First-principles data

[RPBE + transition-state theory with a kT/h prefactor] O-vacancy defect near the interface of an amorphous Al2O3 film on amorphous In3GaZn2O8, 2.6 Å into the amorphous In3GaZn2O8 from interface 1, total charge 0, reaction: the O vacancy + H2 → 2 H on its cations (remark: one path at one site in one model; not checked against measurements): log10 k_−1 (k_−1 in s⁻¹, reverse step, ZPE-corrected) at 125 °C = 4.6, log10 k_−1 (k_−1 in s⁻¹, reverse step, ZPE-corrected) at 400 °C = 8.2
[RPBE + transition-state theory with a kT/h prefactor] SiO2/Si(001) (model 2), Si dangling bond (backed by three Si, a centre of the Pb family) near the interface, 1.2 Å into the Si from interface 2, total charge 0, reaction: Si-H + H′2 → Si-H′ + HH′ (remark: one path at one site in one model; the same calculation in HSE06 missed its lab check): log10 k_−1 (k_−1 in s⁻¹, reverse step, ZPE-corrected) at 125 °C = -16.2, log10 k_−1 (k_−1 in s⁻¹, reverse step, ZPE-corrected) at 400 °C = -4.1
[HISS + transition-state theory with a kT/h prefactor] O-vacancy defect near the interface of an amorphous HfO2 film on amorphous In3GaZn2O8, 0.5 Å into the amorphous In3GaZn2O8 from interface 1, total charge +2, reaction: H in the O vacancy + H on a nearby anion → the vacancy + H2 (remark: one path at one site in one model; not checked against measurements): log10 k_−1 (k_−1 in s⁻¹, reverse step, ZPE-corrected) at 125 °C = 10.9, log10 k_−1 (k_−1 in s⁻¹, reverse step, ZPE-corrected) at 400 °C = 12.0
[HSE06 + transition-state theory with a kT/h prefactor] an O vacancy near the interface of amorphous Al2O3 on β-Ga2O3(-201), 1.1 Å into the amorphous Al2O3 from interface 1, total charge +2, reaction: H in the O vacancy + H on a nearby anion → the vacancy + H2 (remark: one path at one site in one model; the products have a lower arrangement; not checked against measurements): log10 k_−1 (k_−1 in s⁻¹, reverse step, ZPE-corrected) at 125 °C = 10.0, log10 k_−1 (k_−1 in s⁻¹, reverse step, ZPE-corrected) at 400 °C = 11.4